isolated TiO<sub>2</sub>(101) slab of 6 cation layers cleaved from bulk anatase (I41/amd), 2×1 supercell, non-passivated, 2 Y_Ti and 1 V_O in each 39 Å² cell, dopants placed in the interior (middle) layers; r2SCAN+rVV10 (remark: not checked against measurements); avg. effective CN of Y 5.55; average Y bond length 2.247 Å; average q<sub>Bader</sub>(Y) 2.26 e; shortest interatomic distance d(Y–Y) 3.47 Å; separation of the closest Y–V_O pair 0.94 Å; mean change in the vectors of bonds distant from the dopant sites 0.06 Å